DFT-r2SCAN gives Ti2BiSb3 [Fmm2, #42] (-0.5% biaxial strain in the (001) plane) a distance from bismuth to the furthest atom in its first coordination sphere of 2.962 Å and a strain component in the direction normal to (001) of 0.310 %.